Simulation summary

SiO2 on 4H-SiC(0001) and (000-1), Si atom (bonded to 4 O at 1.53 to 1.69 Å; 1.5 Å from the defect's centre; 3.7 Å into the amorphous SiO2 from the interface at the Si face (0001) of 4H-SiC) at an O dangling bond (backed by one Si) (charge -1; 3.4 Å into the amorphous SiO2 from the interface at the Si face (0001) of 4H-SiC) in a stack by PBEsol ΔSCF on HSE06 geometries (remark: atoms' shifts narrowly missed their lab check; one small model of the interface; the frozen core made Si's shifts 12% too large in test molecules; includes this model's interface dipole) => core-level Si 2p binding-energy shift (relative to the mean line inside the 4H-SiC without the defect) -0.36 eV, initial-state part of the Si 2p shift (relative to the mean line inside the 4H-SiC without the defect) -1.85 eV, final-state (screening) part of the Si 2p shift (relative to the mean line inside the 4H-SiC without the defect) 1.49 eV